First-principles data

compound, space group, method, result
Al₄Mo₃Si₂, C2, DFT-r2SCAN, mean Bader basin volume (Mo) 21.2 Å³; mean Bader basin volume (Al) 8.1 Å³; mean Bader basin volume (Si) 17.1 Å³
Li2PdO3, C2/m, DFT-r2SCAN, mean Bader basin volume (Li) 2.9 Å³; mean Bader basin volume (Pd) 10.6 Å³; mean Bader basin volume (O) 12.5 Å³
La2Au6Zn, P-3m1, DFT-r2SCAN, mean Bader basin volume (La) 20.7 Å³; mean Bader basin volume (Au) 23.5 Å³; mean Bader basin volume (Zn) 12.7 Å³
Sn₂Ni₂TiZr, Pm, DFT-r2SCAN, mean Bader basin volume (Zr) 14.8 Å³; mean Bader basin volume (Ti) 11.5 Å³; mean Bader basin volume (Ni) 17.3 Å³; mean Bader basin volume (Sn) 24.0 Å³
Ti2WFe, P4/mmm, DFT-r2SCAN, mean Bader basin volume (Ti) 10.2 Å³; mean Bader basin volume (W) 21.7 Å³; mean Bader basin volume (Fe) 17.1 Å³
AuCuTiHf, P4mm, DFT-r2SCAN, mean Bader basin volume (Hf) 18.0 Å³; mean Bader basin volume (Ti) 11.9 Å³; mean Bader basin volume (Cu) 15.0 Å³; mean Bader basin volume (Au) 21.9 Å³
SrNa₂GeI₆, R3, r²SCAN+rVV10, mean Bader basin volume (Na) 10.0 Å³; mean Bader basin volume (Sr) 20.6 Å³; mean Bader basin volume (Ge) 19.7 Å³; mean Bader basin volume (I) 53.1 Å³
CaMg2Ag4Zn, R-3m, DFT-r2SCAN, mean Bader basin volume (Ca) 14.9 Å³; mean Bader basin volume (Mg) 7.4 Å³; mean Bader basin volume (Ag) 28.5 Å³; mean Bader basin volume (Zn) 15.1 Å³
KHgMnBr5, C2/c, r²SCAN+U+rVV10, mean Bader basin volume (K) 22.7 Å³; mean Bader basin volume (Hg) 21.8 Å³; mean Bader basin volume (Mn) 15.1 Å³; mean Bader basin volume (Br) 39.5 Å³
Fr₂SiSe₄, C2/m, r²SCAN+rVV10, mean Bader basin volume (Fr) 44.0 Å³; mean Bader basin volume (Si) 8.4 Å³; mean Bader basin volume (Se) 38.6 Å³
VAl, P21/m, DFT-r2SCAN, mean Bader basin volume (V) 13.9 Å³; mean Bader basin volume (Al) 15.4 Å³
MgC₂O₄, P2₁/c, DFT-r2SCAN, mean Bader basin volume (Mg) 4.9 Å³; mean Bader basin volume (C) 3.7 Å³; mean Bader basin volume (O) 14.5 Å³
Sn₄Au₃NiLa₂, P4̄m2, DFT-r2SCAN, mean Bader basin volume (La) 24.1 Å³; mean Bader basin volume (Ni) 17.4 Å³; mean Bader basin volume (Au) 26.3 Å³; mean Bader basin volume (Sn) 22.8 Å³
SnLa₂, Pnma, DFT-r2SCAN, mean Bader basin volume (La) 28.5 Å³; mean Bader basin volume (Sn) 40.8 Å³
Ba3Zn4Ga4, Immm, DFT-r2SCAN, mean Bader basin volume (Ba) 28.2 Å³; mean Bader basin volume (Zn) 22.4 Å³; mean Bader basin volume (Ga) 26.5 Å³
VNp₃K₄Te₈, R3̄m, r²SCAN+rVV10, mean Bader basin volume (K) 22.4 Å³; mean Bader basin volume (Np) 23.5 Å³; mean Bader basin volume (V) 14.8 Å³; mean Bader basin volume (Te) 48.0 Å³
Ru₂Sr₂GeSi, P4mm, DFT-r2SCAN, mean Bader basin volume (Sr) 22.9 Å³; mean Bader basin volume (Ru) 20.3 Å³; mean Bader basin volume (Ge) 28.2 Å³; mean Bader basin volume (Si) 25.7 Å³
Au₄Rh, I4/m, DFT-r2SCAN, mean Bader basin volume (Rh) 15.2 Å³; mean Bader basin volume (Au) 17.1 Å³
Ti₃CrS₆, P3̄1c, DFT-r2SCAN, mean Bader basin volume (Cr) 10.2 Å³; mean Bader basin volume (Ti) 9.0 Å³; mean Bader basin volume (S) 23.3 Å³
SnBa, Cmcm, DFT-r2SCAN, mean Bader basin volume (Ba) 32.9 Å³; mean Bader basin volume (Sn) 47.0 Å³
CrFeIr, P-6m2, DFT-r2SCAN, mean Bader basin volume (Cr) 9.9 Å³; mean Bader basin volume (Fe) 10.7 Å³; mean Bader basin volume (Ir) 18.4 Å³
RuV₂Hf₂, I4/mmm, DFT-r2SCAN, mean Bader basin volume (Hf) 15.1 Å³; mean Bader basin volume (V) 16.4 Å³; mean Bader basin volume (Ru) 22.0 Å³
Sc3Ru3GeP2, P-62m, DFT-r2SCAN, mean Bader basin volume (Sc) 10.0 Å³; mean Bader basin volume (Ru) 18.5 Å³; mean Bader basin volume (Ge) 14.0 Å³; mean Bader basin volume (P) 19.4 Å³
Sc₂BiTeO₈, Cmmm, DFT-r2SCAN, mean Bader basin volume (Bi) 15.6 Å³; mean Bader basin volume (Sc) 8.6 Å³; mean Bader basin volume (Te) 8.5 Å³; mean Bader basin volume (O) 13.8 Å³
CuGeSe₃, P2₁/m, r²SCAN+rVV10, mean Bader basin volume (Cu) 14.6 Å³; mean Bader basin volume (Ge) 15.7 Å³; mean Bader basin volume (Se) 29.3 Å³
La₂OS₂, Pnma, DFT-r2SCAN, mean Bader basin volume (La) 20.5 Å³; mean Bader basin volume (O) 13.3 Å³; mean Bader basin volume (S) 31.2 Å³
Ba4IrBr3, P2/c, r²SCAN+rVV10, mean Bader basin volume (Ba) 30.8 Å³; mean Bader basin volume (Ir) 44.6 Å³; mean Bader basin volume (Br) 42.2 Å³
PtNiSr₂N, P4/mmm, DFT-r2SCAN, mean Bader basin volume (Sr) 17.7 Å³; mean Bader basin volume (Ni) 17.3 Å³; mean Bader basin volume (Pt) 33.5 Å³; mean Bader basin volume (N) 13.7 Å³
YOS, Cmce, DFT-r2SCAN, mean Bader basin volume (Y) 13.1 Å³; mean Bader basin volume (O) 14.2 Å³; mean Bader basin volume (S) 22.5 Å³
Ti₃ZrCa₄Si₄O₂₀, P1̄, DFT-r2SCAN, mean Bader basin volume (Ca) 12.0 Å³; mean Bader basin volume (Zr) 9.7 Å³; mean Bader basin volume (Ti) 6.8 Å³; mean Bader basin volume (Si) 2.8 Å³; mean Bader basin volume (O) 14.4 Å³
ZrNpU₂N₄, P2/m, DFT-r2SCAN, mean Bader basin volume (U) 17.6 Å³; mean Bader basin volume (Np) 17.5 Å³; mean Bader basin volume (Zr) 12.0 Å³; mean Bader basin volume (N) 12.0 Å³
SrMnAl11, C2/m, DFT-r2SCAN, mean Bader basin volume (Sr) 18.1 Å³; mean Bader basin volume (Mn) 18.7 Å³; mean Bader basin volume (Al) 17.3 Å³